First-principles data

According to HSE06+SOC, Ge0.96875Sn0.03125/ZnSe0.75Te0.25 on GaAs(110) has a hole barrier from the first layer into the second of 1.156 eV, a calculated first layer's gap of 0.579 eV and a calculated second layer's gap of 1.953 eV.